Calculated properties

CdZn2S2Se (P3m1, no. 156) | PBE0@PBE | computed maximum bandgap in the neighbourhood of the Fermi energy 2.432 eV | computed energy gap between occupied and unoccupied states 2.432 eV
Rb2GeS3 (C2/m, no. 12) | DFT-PBE | computed maximum bandgap in the neighbourhood of the Fermi energy 2.256 eV | computed energy gap between occupied and unoccupied states 2.256 eV